Relaxed structures from a DFT study of AlH3(N(CH3)3) adsorbed on Al-terminated Al3Ti(110) precovered with 3.6 CH3CH(CH3)O per nm²

They can include metastable forms and reference structures, such as a clean host or a free molecule. Learned potentials proposed many of the starting structures, and made any amorphous part.

A slab (Al67C18H47NO5Ti18), relaxed in rev-vdW-DF2 with the first 48 atoms held:
156
Lattice="10.842 0 0 -2.7105 12.9145 0 0 0 32.5" pbc="T T F"
Al 1.355 2.152 6
Al 4.066 2.152 6
Al 6.776 2.152 6
Al 9.487 2.152 6
Al -1.355 6.457 6
Al 1.355 6.457 6
Al 4.066 6.457 6
Al 6.776 6.457 6
Al -1.355 10.762 6
Al 1.355 10.762 6
Al 4.066 10.762 6
Al 6.776 10.762 6
Al 0 0 7.355
Ti 2.711 0 7.355
Al 5.421 0 7.355
Ti 8.132 0 7.355
Ti 0 4.305 7.355
Al 2.71 4.305 7.355
Ti 5.421 4.305 7.355
Al 8.132 4.305 7.355
Al 0 8.61 7.355
Ti 2.711 8.61 7.355
Al 5.421 8.61 7.355
Ti 8.131 8.61 7.355
Al 1.355 2.152 8.71
Al 4.066 2.152 8.71
Al 6.776 2.152 8.71
Al 9.487 2.152 8.71
Al -1.355 6.457 8.71
Al 1.355 6.457 8.71
Al 4.066 6.457 8.71
Al 6.776 6.457 8.71
Al -1.355 10.762 8.71
Al 1.355 10.762 8.71
Al 4.066 10.762 8.71
Al 6.776 10.762 8.71
Ti 0 0 10.066
Al 2.711 0 10.066
Ti 5.421 0 10.066
Al 8.132 0 10.066
Al 0 4.305 10.066
Ti 2.71 4.305 10.066
Al 5.421 4.305 10.066
Ti 8.132 4.305 10.066
Ti 0 8.61 10.066
Al 2.711 8.61 10.066
Ti 5.421 8.61 10.066
Al 8.131 8.61 10.066
Al 1.356 2.144 11.418
Al 4.069 2.143 11.445
Al 6.765 2.136 11.433
Al 9.49 2.142 11.395
Al -1.346 6.466 11.386
Al 1.348 6.463 11.418
Al 4.06 6.467 11.39
Al 6.78 6.463 11.416
Al 1.351 10.75 11.403
Al -1.343 10.756 11.4
Al 4.077 10.752 11.405
Al 6.776 10.756 11.398
Ti 2.717 0 12.703
Ti 8.149 0.006 12.695
Ti -0.018 4.306 12.705
Ti 8.144 8.638 12.738
Al 0.008 8.614 12.825
Ti 2.723 8.648 12.773
Al 2.728 12.861 12.841
Al 0.014 0.029 12.885
Ti 5.395 4.32 12.913
Al 5.427 8.654 12.868
Al 2.655 4.34 12.984
Al 8.125 4.367 13.063
Al 4.044 6.55 13.991
Al 4.059 1.998 14.132
Al 6.844 2.025 14.128
Al 1.382 2.135 14.142
Al 9.476 2.174 14.077
Al -1.343 6.54 14.053
Al 1.414 6.562 14.101
Al 6.834 6.694 14.137
Al 1.372 10.729 14.123
Al -1.379 10.756 14.079
Al 4.101 10.754 14.138
Al 6.811 10.807 14.079
H 4.808 3.777 14.577
O 0.026 6.434 15.418
O -0.044 10.748 15.444
O 5.465 1.687 15.474
O -0.05 2.106 15.469
Al 6.157 4.622 15.514
O 5.522 10.736 15.494
H 6.828 6.236 15.847
H 2.804 12.557 15.808
H 3.093 4.681 16.237
H 9.869 0.459 16.317
H 7.211 3.665 16.279
H 1.482 0.1 16.377
C 5.556 0.578 16.409
H 0.453 4.644 16.377
H -0.761 8.287 16.435
H 6.314 9.027 16.365
H 7.717 0.481 16.458
H 8.861 4.919 16.541
H 8.731 9.426 16.506
C 10.538 1.28 16.643
C 0.064 5.646 16.648
H 4.218 6.78 16.718
H 1.586 9.03 16.746
H 3.834 9.033 16.689
C 5.791 9.952 16.692
H 3.44 0.584 16.772
H 3.806 3.146 16.794
C -0.146 10.306 16.831
C -1.143 9.171 16.958
C 6.875 0.628 17.15
C 3.633 4.193 17.063
H 7.586 11.115 17.072
C 0.99 0.699 17.157
C 9.503 5.511 17.207
H 1.951 6.588 17.175
H 1.944 10.72 17.159
C 4.369 0.599 17.35
H 8.975 2.644 17.29
N 4.937 4.868 17.264
H 9.045 6.501 17.348
C 1.229 9.903 17.313
C 4.49 9.59 17.374
H -0.497 11.182 17.407
H 1.665 1.515 17.461
C 0.996 6.316 17.646
C 4.713 6.295 17.573
C 6.697 10.76 17.611
H 7.002 1.594 17.658
C 9.853 2.128 17.7
H 5.68 6.785 17.74
H 3.971 10.504 17.694
H 4.194 12.744 17.907
H 0.806 0.062 18.037
H 4.379 1.49 17.996
H 3.03 4.241 17.987
H -1.306 8.927 18.021
H 6.161 11.636 18.004
H 1.674 12.631 18.005
H -0.283 2.884 18.082
H 0.541 7.228 18.054
H 5.805 3.19 18.219
H 9.533 5.003 18.184
H 4.679 8.979 18.271
C 5.641 4.254 18.413
H 1.213 9.65 18.386
H 9.532 1.498 18.546
H 6.617 4.74 18.544
H 1.199 5.631 18.485
H 4.078 6.397 18.472
H 7.033 10.143 18.46
H 5.037 4.378 19.33

A slab (Al67C18H47NO5Ti18), relaxed in rev-vdW-DF2 with the first 48 atoms held:
156
Lattice="10.842 0 0 -2.7105 12.9145 0 0 0 32.5" pbc="T T F"
Al 1.355 2.152 6
Al 4.066 2.152 6
Al 6.776 2.152 6
Al 9.487 2.152 6
Al -1.355 6.457 6
Al 1.355 6.457 6
Al 4.066 6.457 6
Al 6.776 6.457 6
Al -1.355 10.762 6
Al 1.355 10.762 6
Al 4.066 10.762 6
Al 6.776 10.762 6
Al 0 0 7.355
Ti 2.711 0 7.355
Al 5.421 0 7.355
Ti 8.132 0 7.355
Ti 0 4.305 7.355
Al 2.71 4.305 7.355
Ti 5.421 4.305 7.355
Al 8.132 4.305 7.355
Al 0 8.61 7.355
Ti 2.711 8.61 7.355
Al 5.421 8.61 7.355
Ti 8.131 8.61 7.355
Al 1.355 2.152 8.71
Al 4.066 2.152 8.71
Al 6.776 2.152 8.71
Al 9.487 2.152 8.71
Al -1.355 6.457 8.71
Al 1.355 6.457 8.71
Al 4.066 6.457 8.71
Al 6.776 6.457 8.71
Al -1.355 10.762 8.71
Al 1.355 10.762 8.71
Al 4.066 10.762 8.71
Al 6.776 10.762 8.71
Ti 0 0 10.066
Al 2.711 0 10.066
Ti 5.421 0 10.066
Al 8.132 0 10.066
Al 0 4.305 10.066
Ti 2.71 4.305 10.066
Al 5.421 4.305 10.066
Ti 8.132 4.305 10.066
Ti 0 8.61 10.066
Al 2.711 8.61 10.066
Ti 5.421 8.61 10.066
Al 8.131 8.61 10.066
Al 1.356 2.144 11.425
Al 6.768 2.144 11.432
Al 9.489 2.144 11.401
Al -1.345 6.464 11.386
Al 1.347 6.46 11.408
Al 4.055 6.462 11.386
Al 6.782 6.463 11.413
Al -1.348 10.754 11.403
Al 1.349 10.75 11.399
Al 4.074 10.758 11.399
Al 6.77 10.759 11.398
Al 4.069 2.147 11.458
Ti 8.143 0.012 12.691
Ti -0.017 4.304 12.729
Ti 8.14 8.65 12.734
Ti 0 12.904 12.71
Al 0.004 8.62 12.805
Ti 2.714 8.658 12.766
Al 2.719 12.879 12.835
Al 0.007 0.025 12.882
Al 5.418 8.67 12.855
Al 2.665 4.332 12.992
Ti 5.402 4.336 12.957
Al 8.124 4.366 13.067
Al -1.366 6.561 14.035
Al 4.048 6.566 13.98
Al 6.839 2.023 14.124
Al 9.474 2.161 14.094
Al 1.432 6.564 14.054
Al 6.823 6.721 14.123
Al -1.364 10.763 14.103
Al 1.342 10.767 14.117
Al 4.069 10.768 14.113
Al 6.805 10.803 14.083
Al 4.046 2.031 14.152
Al 1.374 2.106 14.16
H 4.886 3.851 14.684
O 0.033 6.294 15.314
O 5.458 1.675 15.45
O -0.066 2.023 15.493
Al 6.277 4.658 15.549
O -0.04 10.578 15.489
O 5.464 10.744 15.461
H 6.88 6.311 15.838
H 3.037 12.567 15.795
H 0.436 8.632 15.982
H 8.786 8.863 16.242
H 9.802 0.386 16.295
H 7.303 3.672 16.317
H 3.468 0.034 16.443
C 5.555 0.573 16.391
H 6.172 9.038 16.403
H -1.325 12.799 16.358
H 0.751 3.959 16.52
H 2.075 5.139 16.455
C 0.014 9.516 16.492
C 10.503 1.168 16.647
H 3.74 6.309 16.623
H 3.666 9.073 16.598
H 7.67 0.809 16.733
C 0.127 6.014 16.738
C 5.643 9.973 16.682
H 9.215 4.757 16.798
H 3.668 3.761 16.868
C 1.126 4.896 16.954
C -1.37 9.215 17.029
C 4.245 0.395 17.127
C 0.938 0.521 17.135
H 8.879 6.478 17.079
H 7.397 11.151 17.135
H 0.503 6.936 17.221
H 5.194 7.139 17.224
H 1.858 10.357 17.222
C 6.737 0.795 17.313
C 9.597 5.67 17.277
C 4.293 9.66 17.288
H 1.663 1.3 17.415
H 8.996 2.572 17.351
N 5.258 5.051 17.416
C 4.499 6.314 17.419
H -1.779 10.127 17.484
H 3.78 10.607 17.514
H 3.904 1.336 17.579
C 0.927 9.947 17.623
C 6.495 10.788 17.642
C 9.847 1.997 17.743
C 4.372 3.907 17.699
H 4.992 3.011 17.794
H -1.307 8.45 17.818
H 6.657 1.746 17.86
H 1.655 12.574 17.933
H 1.317 4.753 18.03
H 5.932 11.659 18.007
H -1.97 12.818 18.027
H 4.084 12.891 18.047
H -0.269 2.698 18.181
H 4.403 9.108 18.234
H 0.439 10.715 18.241
H 6.931 6 18.289
H 1.176 9.087 18.267
H 9.647 5.501 18.365
H 4 6.466 18.395
H 9.482 1.336 18.545
H 6.898 4.225 18.471
C 6.284 5.135 18.481
H 6.801 10.177 18.506
H 3.81 4.069 18.637
H 5.795 5.251 19.464

A slab (Al67C18H47NO5Ti18), relaxed in rev-vdW-DF2 with the first 48 atoms held:
156
Lattice="10.842 0 0 -2.7105 12.9145 0 0 0 32.5" pbc="T T F"
Al 1.355 2.152 6
Al 4.066 2.152 6
Al 6.776 2.152 6
Al 9.487 2.152 6
Al -1.355 6.457 6
Al 1.355 6.457 6
Al 4.066 6.457 6
Al 6.776 6.457 6
Al -1.355 10.762 6
Al 1.355 10.762 6
Al 4.066 10.762 6
Al 6.776 10.762 6
Al 0 0 7.355
Ti 2.711 0 7.355
Al 5.421 0 7.355
Ti 8.132 0 7.355
Ti 0 4.305 7.355
Al 2.71 4.305 7.355
Ti 5.421 4.305 7.355
Al 8.132 4.305 7.355
Al 0 8.61 7.355
Ti 2.711 8.61 7.355
Al 5.421 8.61 7.355
Ti 8.131 8.61 7.355
Al 1.355 2.152 8.71
Al 4.066 2.152 8.71
Al 6.776 2.152 8.71
Al 9.487 2.152 8.71
Al -1.355 6.457 8.71
Al 1.355 6.457 8.71
Al 4.066 6.457 8.71
Al 6.776 6.457 8.71
Al -1.355 10.762 8.71
Al 1.355 10.762 8.71
Al 4.066 10.762 8.71
Al 6.776 10.762 8.71
Ti 0 0 10.066
Al 2.711 0 10.066
Ti 5.421 0 10.066
Al 8.132 0 10.066
Al 0 4.305 10.066
Ti 2.71 4.305 10.066
Al 5.421 4.305 10.066
Ti 8.132 4.305 10.066
Ti 0 8.61 10.066
Al 2.711 8.61 10.066
Ti 5.421 8.61 10.066
Al 8.131 8.61 10.066
Al 1.357 2.144 11.424
Al 4.071 2.148 11.446
Al 6.767 2.141 11.431
Al 9.489 2.143 11.402
Al -1.345 6.466 11.381
Al 1.347 6.464 11.426
Al 4.058 6.466 11.391
Al 6.782 6.464 11.418
Al -1.346 10.754 11.396
Al 1.349 10.752 11.397
Al 4.075 10.753 11.398
Al 6.772 10.757 11.402
Ti 2.714 0.002 12.698
Ti 8.147 0.006 12.694
Ti -0.013 4.301 12.732
Ti 8.137 8.649 12.738
Al 0.005 8.628 12.808
Ti 2.713 8.656 12.77
Al 2.723 12.881 12.831
Al 0.009 0.025 12.876
Ti 5.409 4.328 12.925
Al 5.416 8.66 12.861
Al 2.667 4.338 12.993
Al 8.131 4.365 13.062
Al -1.357 6.563 14.026
Al 4.05 6.557 13.992
Al 4.057 2.012 14.135
Al 6.849 2.015 14.126
Al 9.49 2.16 14.104
Al 1.426 6.561 14.107
Al 6.83 6.708 14.139
Al -1.385 10.772 14.077
Al 1.345 10.772 14.104
Al 4.068 10.776 14.113
Al 6.783 10.798 14.1
Al 1.38 2.119 14.162
H 4.868 3.798 14.603
O 0.001 6.416 15.361
O 5.466 1.693 15.468
O -0.036 1.974 15.5
Al 6.245 4.62 15.522
O -0.056 10.686 15.452
O 5.432 10.698 15.487
H 2.651 12.57 15.842
H 6.899 6.243 15.858
H 0.409 8.804 16.143
H 9.953 0.216 16.178
H 3.196 4.591 16.25
H 7.688 0.335 16.344
H 7.312 3.679 16.292
H 6.096 8.934 16.349
H 8.763 8.995 16.308
H -1.103 12.873 16.31
C 5.532 0.592 16.417
H 3.574 8.957 16.426
C 10.575 1.035 16.593
H 9.217 4.691 16.628
C -0.032 9.727 16.553
H 4.188 6.726 16.698
C 5.55 9.847 16.664
H 3.976 3.098 16.82
H 0.063 4.159 16.797
C -0.175 6.298 16.801
H 3.465 0.822 16.981
C 1.045 0.48 17.098
C 6.892 0.554 17.07
C 3.756 4.136 17.081
C -0.67 4.908 17.13
H -0.945 7.035 17.076
C -1.437 9.479 17.061
H 1.58 7.549 17.188
C 4.172 9.492 17.181
H 9.005 2.343 17.345
N 5.027 4.873 17.271
H 1.842 5.8 17.343
H -1.878 10.445 17.334
H 1.771 10.671 17.263
H 7.185 11.123 17.29
H 3.652 10.422 17.449
C 4.444 0.735 17.46
H 1.65 1.312 17.491
H 7.1 1.521 17.549
C 1.125 6.607 17.523
C 4.727 6.291 17.553
C 9.836 1.735 17.725
H 5.667 6.84 17.694
C 0.828 10.291 17.667
C 6.34 10.588 17.736
H 4.195 12.69 17.847
H -1.843 12.693 17.93
H 3.153 4.16 18.007
H -1.413 8.858 17.971
H 4.616 1.61 18.104
H 4.244 8.881 18.094
H 1.721 12.766 18.109
H 6.004 3.265 18.247
H -0.821 4.804 18.217
H 0.3 11.117 18.167
H 5.706 11.324 18.25
H -0.317 2.392 18.276
H 9.437 0.988 18.428
C 5.767 4.319 18.427
H 1.054 9.519 18.419
H 6.71 4.868 18.55
H 4.101 6.375 18.46
H 6.731 9.883 18.488
H 0.946 6.671 18.608
H 5.157 4.416 19.344

A slab (Al67C18H47NO5Ti18), relaxed in rev-vdW-DF2 with the first 48 atoms held:
156
Lattice="10.842 0 0 -2.7105 12.9145 0 0 0 32.5" pbc="T T F"
Al 1.355 2.152 6
Al 4.066 2.152 6
Al 6.776 2.152 6
Al 9.487 2.152 6
Al -1.355 6.457 6
Al 1.355 6.457 6
Al 4.066 6.457 6
Al 6.776 6.457 6
Al -1.355 10.762 6
Al 1.355 10.762 6
Al 4.066 10.762 6
Al 6.776 10.762 6
Al 0 0 7.355
Ti 2.711 0 7.355
Al 5.421 0 7.355
Ti 8.132 0 7.355
Ti 0 4.305 7.355
Al 2.71 4.305 7.355
Ti 5.421 4.305 7.355
Al 8.132 4.305 7.355
Al 0 8.61 7.355
Ti 2.711 8.61 7.355
Al 5.421 8.61 7.355
Ti 8.131 8.61 7.355
Al 1.355 2.152 8.71
Al 4.066 2.152 8.71
Al 6.776 2.152 8.71
Al 9.487 2.152 8.71
Al -1.355 6.457 8.71
Al 1.355 6.457 8.71
Al 4.066 6.457 8.71
Al 6.776 6.457 8.71
Al -1.355 10.762 8.71
Al 1.355 10.762 8.71
Al 4.066 10.762 8.71
Al 6.776 10.762 8.71
Ti 0 0 10.066
Al 2.711 0 10.066
Ti 5.421 0 10.066
Al 8.132 0 10.066
Al 0 4.305 10.066
Ti 2.71 4.305 10.066
Al 5.421 4.305 10.066
Ti 8.132 4.305 10.066
Ti 0 8.61 10.066
Al 2.711 8.61 10.066
Ti 5.421 8.61 10.066
Al 8.131 8.61 10.066
Al 1.35 2.147 11.391
Al 6.783 2.143 11.382
Al 9.492 2.144 11.413
Al 4.056 2.157 11.362
Al -1.349 6.462 11.41
Al 1.342 6.476 11.401
Al 4.057 6.465 11.415
Al 6.794 6.454 11.379
Al -1.349 10.756 11.404
Al 6.765 10.759 11.415
Al 1.346 10.768 11.457
Al 4.058 10.766 11.458
Ti 2.703 0.023 12.705
Ti 0.017 4.303 12.698
Ti 5.43 12.901 12.732
Al -0.016 8.611 12.843
Ti 8.122 8.648 12.752
Ti 2.685 8.652 12.757
Al 0.005 0.02 12.885
Al 5.422 0.004 12.867
Ti 5.45 4.315 12.933
Al 5.395 8.641 12.864
Al 8.194 4.293 12.962
Al 2.701 4.381 13.009
Al 4.042 2.065 13.96
Al 6.837 2.065 13.986
Al 6.81 6.571 13.96
Al 9.497 2.115 14.125
Al 1.383 2.181 14.069
Al 9.431 6.534 14.08
Al 1.344 6.551 14.082
Al 3.992 6.652 14.137
Al -1.404 10.789 14.092
Al 6.765 10.775 14.137
Al 1.344 10.758 14.335
Al 4.059 10.811 14.342
H 6.114 4.777 14.619
O -0.039 6.419 15.418
O 0.066 2.048 15.465
Al 4.549 4.362 15.495
O 5.493 10.382 15.544
O -0.161 10.602 15.516
O 2.678 11.29 15.599
H 4.163 6.069 15.811
H 5.774 8.352 15.832
H 0.866 0.275 16.172
H -0.385 4.533 16.221
H 9.252 0.081 16.303
H 4.548 1.062 16.298
H 3.382 3.553 16.275
H 7.617 4.145 16.304
H 6.974 0.42 16.383
H 1.197 8.429 16.372
H -1.211 9.054 16.382
H 0.586 12.723 16.418
H 3.432 8.895 16.458
C 5.567 9.244 16.459
C 0.282 1.127 16.577
C -0.128 5.547 16.588
H 1.974 5.018 16.669
C -0.45 9.794 16.699
H 6.85 2.619 16.814
H 7.655 9.568 16.833
C 4.232 0.17 16.862
H 8.672 6.187 16.903
H 6.518 6.3 16.924
C 2.616 12.03 16.856
C 9.794 0.623 17.092
C 7.048 3.657 17.108
H 2.004 2.281 17.236
C 4.249 9.038 17.178
C 0.78 9.054 17.174
C 3.957 12.652 17.192
N 5.764 4.36 17.318
C 1.209 5.488 17.302
H 4.746 11.901 17.307
H 9.171 1.469 17.431
C 6.727 9.459 17.407
H -1.853 11.294 17.414
C -1.245 6.058 17.484
H 1.548 9.752 17.522
H 1.552 6.492 17.591
H 2.375 11.286 17.637
C 1.088 1.836 17.653
C 6.027 5.751 17.74
H 4.305 8.137 17.805
H 4.013 9.887 17.836
C -1.013 10.695 17.79
H 4.031 0.475 17.903
H -0.988 7.029 17.931
H 7.231 12.858 17.947
H 7.645 3.66 18.04
H 5.073 6.241 17.966
H 0.517 8.408 18.023
H 6.575 10.362 18.019
H 6.584 0.31 18.131
H 0.485 2.639 18.106
H 4.827 2.635 18.107
H 6.84 8.596 18.085
H 1.115 4.878 18.215
H -0.238 11.377 18.166
H 9.407 5.341 18.298
H 1.368 1.124 18.446
C 5.014 3.675 18.395
H 4.047 4.173 18.543
H 6.675 5.766 18.636
H -1.378 10.086 18.633
H 5.596 3.703 19.334

A slab (Al67C18H47NO5Ti18), relaxed in rev-vdW-DF2 with the first 48 atoms held:
156
Lattice="10.842 0 0 -2.7105 12.9145 0 0 0 32.5" pbc="T T F"
Al 1.355 2.152 6
Al 4.066 2.152 6
Al 6.776 2.152 6
Al 9.487 2.152 6
Al -1.355 6.457 6
Al 1.355 6.457 6
Al 4.066 6.457 6
Al 6.776 6.457 6
Al -1.355 10.762 6
Al 1.355 10.762 6
Al 4.066 10.762 6
Al 6.776 10.762 6
Al 0 0 7.355
Ti 2.711 0 7.355
Al 5.421 0 7.355
Ti 8.132 0 7.355
Ti 0 4.305 7.355
Al 2.71 4.305 7.355
Ti 5.421 4.305 7.355
Al 8.132 4.305 7.355
Al 0 8.61 7.355
Ti 2.711 8.61 7.355
Al 5.421 8.61 7.355
Ti 8.131 8.61 7.355
Al 1.355 2.152 8.71
Al 4.066 2.152 8.71
Al 6.776 2.152 8.71
Al 9.487 2.152 8.71
Al -1.355 6.457 8.71
Al 1.355 6.457 8.71
Al 4.066 6.457 8.71
Al 6.776 6.457 8.71
Al -1.355 10.762 8.71
Al 1.355 10.762 8.71
Al 4.066 10.762 8.71
Al 6.776 10.762 8.71
Ti 0 0 10.066
Al 2.711 0 10.066
Ti 5.421 0 10.066
Al 8.132 0 10.066
Al 0 4.305 10.066
Ti 2.71 4.305 10.066
Al 5.421 4.305 10.066
Ti 8.132 4.305 10.066
Ti 0 8.61 10.066
Al 2.711 8.61 10.066
Ti 5.421 8.61 10.066
Al 8.131 8.61 10.066
Al 4.078 2.139 11.398
Al 6.764 2.143 11.401
Al 1.36 2.15 11.404
Al 9.48 2.154 11.409
Al 1.351 6.435 11.421
Al 4.065 6.437 11.411
Al 6.792 6.453 11.407
Al 9.474 6.454 11.426
Al -1.359 10.787 11.425
Al 1.363 10.762 11.429
Al 4.057 10.765 11.425
Al 6.781 10.79 11.421
Ti 5.417 4.302 12.694
Ti 2.709 8.579 12.718
Ti 8.13 8.64 12.743
Al -0.002 0.032 12.843
Ti 2.708 0.034 12.763
Ti 8.134 0.032 12.762
Ti 0.001 4.266 12.772
Al 2.712 12.909 12.825
Al 2.719 4.284 12.859
Al 8.121 4.293 12.875
Al 0.009 8.627 13.079
Al 5.408 8.636 13.077
Al 6.676 6.379 14.034
Al 1.351 2.14 14.064
Al 9.488 2.139 14.072
Al 4.059 2.152 14.096
Al 6.795 2.16 14.094
Al -1.273 6.38 14.079
Al 1.362 6.416 14.134
Al 4.061 6.426 14.116
Al -1.357 10.821 14.135
Al 6.775 10.818 14.13
Al 1.296 10.875 14.105
Al 4.125 10.873 14.098
O 8.096 6.697 15.237
O 5.432 2.078 15.441
O 2.715 10.639 15.375
O 2.727 6.209 15.497
O 8.123 11.001 15.498
H 2.682 8.623 15.906
H 0.032 0.1 16.021
H 2.827 4.203 16.031
H 5.629 0.142 16.183
C 2.716 9.6 16.419
C 2.77 5.188 16.539
C 8.121 12.033 16.538
H 3.317 0.99 16.628
C 5.476 1.163 16.582
H 4.88 9.565 16.578
H 0.616 5.091 16.708
C 7.969 6.787 16.688
H 8.865 8.752 16.733
H 0.563 9.672 16.662
H 5.957 12.072 16.681
H 7.341 4.716 16.836
H 4.924 5.301 16.755
H -0.577 11.905 16.792
H 7.593 1.536 16.89
H 6.953 7.187 16.873
H -0.823 7.412 17
H 9.085 4.971 17.088
C 8.999 7.771 17.212
C 3.996 9.706 17.223
C 4.147 1.225 17.313
C 8.086 5.392 17.283
C 1.475 9.766 17.274
C 6.833 11.937 17.334
C 1.492 5.255 17.355
C 4.021 5.398 17.377
C -1.489 11.864 17.405
C 6.652 1.549 17.464
H 3.981 2.235 17.724
H 4.067 10.685 17.721
H 1.396 6.237 17.847
H 4.012 6.399 17.839
H 1.469 10.748 17.772
H 6.759 10.956 17.83
H 6.509 2.564 17.869
H -1.513 10.901 17.939
H 4.014 8.924 17.999
H 1.444 8.982 18.048
H 4.127 0.495 18.137
H 1.493 4.471 18.13
H 6.806 12.722 18.106
H 4.076 4.643 18.178
H -1.432 12.671 18.152
H 6.75 0.833 18.296
H 8.896 7.892 18.302
H 7.925 5.424 18.373
H 3.137 12.072 19.888
H 5.39 1.926 20.052
H 3.669 1.907 20.523
H 0.477 12.14 20.552
C 4.695 2.026 20.894
Al 2.009 12.02 21.034
H 4.81 3.025 21.349
H 7.056 0.977 21.505
N 4.979 0.968 21.893
H 2.31 11.085 22.31
C 6.379 1.09 22.362
H 3.02 0.993 22.678
H 6.543 2.074 22.834
C 4.05 1.101 23.038
H 6.587 0.294 23.088
H 4.171 2.087 23.519
H 4.259 0.307 23.766

A slab (Al67C18H47NO5Ti18), relaxed in rev-vdW-DF2 with the first 48 atoms held:
156
Lattice="10.842 0 0 -2.7105 12.9145 0 0 0 32.5" pbc="T T F"
Al 1.355 2.152 6
Al 4.066 2.152 6
Al 6.776 2.152 6
Al 9.487 2.152 6
Al -1.355 6.457 6
Al 1.355 6.457 6
Al 4.066 6.457 6
Al 6.776 6.457 6
Al -1.355 10.762 6
Al 1.355 10.762 6
Al 4.066 10.762 6
Al 6.776 10.762 6
Al 0 0 7.355
Ti 2.711 0 7.355
Al 5.421 0 7.355
Ti 8.132 0 7.355
Ti 0 4.305 7.355
Al 2.71 4.305 7.355
Ti 5.421 4.305 7.355
Al 8.132 4.305 7.355
Al 0 8.61 7.355
Ti 2.711 8.61 7.355
Al 5.421 8.61 7.355
Ti 8.131 8.61 7.355
Al 1.355 2.152 8.71
Al 4.066 2.152 8.71
Al 6.776 2.152 8.71
Al 9.487 2.152 8.71
Al -1.355 6.457 8.71
Al 1.355 6.457 8.71
Al 4.066 6.457 8.71
Al 6.776 6.457 8.71
Al -1.355 10.762 8.71
Al 1.355 10.762 8.71
Al 4.066 10.762 8.71
Al 6.776 10.762 8.71
Ti 0 0 10.066
Al 2.711 0 10.066
Ti 5.421 0 10.066
Al 8.132 0 10.066
Al 0 4.305 10.066
Ti 2.71 4.305 10.066
Al 5.421 4.305 10.066
Ti 8.132 4.305 10.066
Ti 0 8.61 10.066
Al 2.711 8.61 10.066
Ti 5.421 8.61 10.066
Al 8.131 8.61 10.066
Al 4.078 2.139 11.402
Al 6.764 2.143 11.405
Al 1.361 2.15 11.405
Al 9.48 2.154 11.408
Al 1.351 6.436 11.422
Al 4.067 6.438 11.413
Al 6.794 6.451 11.408
Al 9.473 6.453 11.426
Al -1.359 10.787 11.424
Al 1.362 10.762 11.427
Al 4.058 10.766 11.423
Al 6.781 10.789 11.421
Ti 5.417 4.3 12.698
Ti 2.709 8.583 12.717
Ti 8.131 8.639 12.744
Al -0.001 0.032 12.842
Ti 2.708 0.032 12.765
Ti 8.136 0.03 12.764
Ti 0.002 4.266 12.772
Al 2.712 12.91 12.829
Al 2.721 4.283 12.863
Al 8.121 4.29 12.877
Al 0.011 8.623 13.075
Al 5.407 8.634 13.074
Al 6.677 6.38 14.035
Al 1.352 2.142 14.065
Al 4.058 2.146 14.108
Al 9.488 2.14 14.071
Al 6.793 2.154 14.107
Al -1.27 6.379 14.077
Al 1.361 6.415 14.135
Al 4.061 6.425 14.118
Al -1.358 10.816 14.131
Al 6.777 10.817 14.129
Al 1.295 10.869 14.1
Al 4.127 10.869 14.092
O 8.1 6.708 15.232
O 2.718 10.637 15.375
O 5.431 2.084 15.457
O 2.725 6.227 15.496
O 8.125 11.017 15.504
H 0.038 0.134 15.949
H 2.692 8.63 15.94
H 2.836 4.232 16.071
H 5.604 0.167 16.249
C 2.723 9.619 16.433
C 8.127 12.086 16.501
C 5.476 1.201 16.625
C 2.769 5.227 16.561
H 4.889 9.578 16.592
H 5.967 12.114 16.642
H 3.312 1.074 16.719
H 0.615 5.113 16.721
C 7.98 6.791 16.687
H 8.856 8.767 16.738
H 0.569 9.689 16.68
H -0.57 11.949 16.742
H 7.366 4.716 16.834
H 4.922 5.359 16.785
H 7.604 1.559 16.908
H 6.962 7.182 16.876
H -0.815 7.436 16.984
H 9.11 4.978 17.075
C 9.004 7.783 17.208
C 4.006 9.738 17.234
C 8.111 5.395 17.277
C 1.482 9.789 17.289
C 6.842 12.032 17.306
C 4.162 1.313 17.377
C 1.486 5.3 17.368
C 4.014 5.464 17.4
C -1.476 11.954 17.367
C 6.666 1.592 17.485
H 4.084 10.735 17.698
H 4.028 2.335 17.767
H 1.378 6.293 17.835
H 3.995 6.477 17.836
H 1.475 10.78 17.772
H 6.539 2.61 17.884
H 6.775 11.083 17.866
H 4.022 8.976 18.03
H -1.505 11.02 17.954
H 6.803 12.877 18.013
H 1.455 9.014 18.073
H -1.402 12.81 18.056
H 4.147 0.611 18.227
H 1.487 4.538 18.164
H 4.07 4.733 18.222
H 6.769 0.899 18.337
H 8.91 7.889 18.301
H 7.958 5.418 18.368
H 9.341 2.169 19.768
H 8.072 12.739 20.055
H 5.769 12.633 20.707
C -2.453 12.751 21.105
H 1.179 0.427 21.193
Al 9.754 2.415 21.305
H -2.264 11.716 21.442
H 0.385 3.008 21.584
C 6.062 12.625 21.766
N 10.038 0.463 21.926
H 6.189 11.582 22.104
H 8.583 2.858 22.319
H 7.987 0.198 22.358
C 10.443 0.472 23.35
H 0.531 1.046 23.454
H 7.891 12.356 23.713
H 9.657 0.955 23.944
